Q: What does r²SCAN+rVV10 give for Cu₅AgP₂ (P4/nmm, No. 129)?
A: The density ρ is 7.46 g cm⁻³, the E_compound − E_competing phases is 36 meV/atom, the crystal binding energy relative to isolated atoms is 3.92 eV/atom and the density of states at the Fermi energy is 0.36 per eV per atom.

Q: What does r²SCAN+rVV10 give for Hg2GeBi4 (P21/m)?
A: The heat of formation is 0.04 eV/atom.